Simulation summary

aqueous [Ce(C6H5O7)(OH)(H2O)4]⁻, distorted dodecahedral, doublet, ligand bound by 1 alcohol OH and 2 carboxyl O, protonated at coordinated alcohol O; ligand, in any protonation state: citrate by B3LYP-D4/C-PCM with no outer waters => min. Ce–O bond length (ligand carboxyl O) 2.449 angstrom, longest bonded Ce–O(carboxy) distance 2.470 angstrom, Ce–OH bond length to the ligand's alcohol group 2.534 angstrom, Ce–OH bond length 2.312 angstrom, shortest cerium–water bond length 2.634 angstrom, length of the longest cerium–water bond 2.843 angstrom